With B3LYP-D4/C-PCM, we obtain for ethylenediamine-assisted hydrolysis of the Si–C bond in the low-k organosilicate cluster model Si(OSiH₃)₂(OH)–CH₃ in aqueous solution (3 further explicit waters, etchant at 1 mol/L, associative path) (remark: this method missed its lab check) a Gibbs free energy increase at 25 °C between the two points that define the ωB97M-V barrier of 167.9 kJ mol⁻¹.